Simulation summary

Calculations on an In atom (neighbours O at 2.04, 2.10, 2.13, 2.15 and 2.28 Å; nearest metal Zn at 2.91 Å; 2.52 Å from the defect) at interstitial H (charge 0; as H on metal; nearest metals Zn at 1.7 Å, In at 2.5 Å, Zn at 3.1 Å, In at 3.1 Å and In at 3.3 Å) in amorphous oxide with a metal composition of In:Ga:Zn = 5:1:6 with HSE06 on r2SCAN geometries (remark: a learned potential made the glass; the structure isn't a minimum in HSE06; this form is never the stable one in HSE06) yield a s-channel spin population in the atom's projector augmented-wave sphere of -0.004 electrons, an on-site p spin magnetisation within the PAW radius of 0.001 electrons and a local d spin magnetization in the PAW sphere of 0.005 electrons. With RPBE-D3//r2SCAN+rVV10, we obtain for AlCl3 on m-ZrO2(-111) bearing 2.3 singly coordinated OH, 2.3 bridging OH and 2.3 molecular H2O per nm² (not dissociated, surface concentration 0.75E14 cm-2) (remark: not checked against measurements; distant slab atoms move, so it may depend on the cell's size; counts from the monomer, though the vapour can be largely dimers; a bond of the surface opens) an adsorption energy (negative if bound) of -2.68 eV. Calculations on the twin lamella with a thickness of 3d (d = interplanar spacing) on (111) in AlAs (space group F-43m) (both interfaces combined, period 59 Å) with r²SCAN (remark: not checked against measurements) yield a calculated reference band gap, defect-free bulk of 1.812 eV. With rev-vdW-DF2 with HSE06 band edges, we obtain for Sc on Ga's site in ZnInGaO4 (space group R3m) (with the pure elements as reservoirs) (remark: not checked against measurements) an E_form (EF at midgap) of -3.77 eV and a thermodynamically stable charge state at EF = E_VBM + Eg/2 of 0.00 e. With rev-vdW-DF2//r2SCAN+rVV10, we obtain for the reaction Ni* + 2 F* + 2 Al(CH3)3(g) → Ni vacancy + Ni(CH3)2(g) + 2 AlF(CH3)2(g) at a top Ni atom (originally bonded to 5 F) on (110) surface of NiF2 (lateral cell area of 1.20 nm²) (remark: r2SCAN+rVV10 missed its lab check on which materials etch; another spin state is close in energy) an energy of the overall reaction per atom removed of 1.65 eV. Calculations on gaseous VCl2I (name: dichloroiodovanadium) with ωB97M-V//ωB97X-D3(BJ) (remark: not checked against measurements) yield an adiabatic IE of 9.24 eV. Calculations on CHNH(ads) → CNH(ads) + H(ads) on TiN(100) with mixed N/Ti termination with rev-vdW-DF2 (remark: not checked against measurements) yield a reaction energy with each species adsorbed separately of 1.18 eV. With rev-vdW-DF2, we obtain for Br adatom layer on the (111) face of rhodium (simulation cell of 1.01 nm² in the surface plane) a work function at a coverage of 5.0 per nm² of 4.97 eV, an average Bader charge per adsorbate at a coverage of 5.0 nm⁻² of -0.25 e, a work function at a coverage of 6.0 per nm² of 5.04 eV, an average Bader charge per adsorbate at a coverage of 6.0 nm⁻² of -0.25 e, a work function at a coverage of 7.0 per nm² of 5.29 eV and an average Bader charge per adsorbate at a coverage of 7.0 nm⁻² of -0.25 e.